DFT results

FeBiTe (P21/c); hybrid DFT (HSE06) (remark: doubtful: the cells may differ in a second way, such as a distortion that only some of them made, so their differences needn't come from the stated change; without LO-TO splitting); highest Γ-point phonon frequency 297 cm⁻¹
barium metatantalate (Pbam); HISS; calculated smallest direct gap 5.905 eV; orientationally averaged effective hole mass (harmonic average) 1.647 m₀; arithmetic mean of the Voigt and Reuss shear moduli 76.59 GPa; VRH Young's modulus 195.2 GPa; Poisson's ratio (Voigt–Reuss–Hill average) 0.274; polycrystalline longitudinal sound velocity 5.543 km s⁻¹ [measured: BaTa2O6 (tetragonal, P4/mbm): band gap 3.8 eV]
Fe1 La2 O6 Zn1 (R-3), 10 GPa; PBEsol+SOC; mean density of states in a window of roughly ±0.2 eV centred on E_F 0.535 states/eV per atom; largest on-site spin moment 1.666 Bohr magnetons; highest atom-resolved orbital moment m_L in absolute value 0.059 Bohr magnetons
Ag1 Ga2 P1 Se2 (I-4m2); GW (G₀W₀@HSE06); calculated smallest direct gap 1.614 eV
Ge1 Hf2 (I4/mcm), -1% (001) biaxial strain; DFT (r2SCAN); average volume per atom 18.9 Å³ per atom
Mo1 Ru3 Si2 (P4/mmm); hybrid DFT (HSE06); calculated band-gap energy 0.00 eV
Fr2Cs3RbH6 (Cm); PET-MAD-S 1.6+D3(BJ) (machine-learned potential); average volume per atom 31.1 Å³ per atom
Ti2SSe3 (Pm); rVV10; ΔE_f -1.17 eV/atom
La6 S1 Sb3 Se2 (C2/m); DFT-PBEsol; calculated band-gap energy 0.00 eV
Bi2 Br1 O4 Y1 (P4/mmm); DFT-PBEsol; calculated band-gap energy 1.21 eV
CdHg3F8 (Pm); DFT-PBEsol; transverse sound velocity v_t of the polycrystalline aggregate 1.364 km s⁻¹; elastic Debye temperature θ_D 195.5 K
In2 S1 Sb2 Se1 Te4 (Cm); HSE06+D3(BJ); conduction-band effective mass 0.24 m₀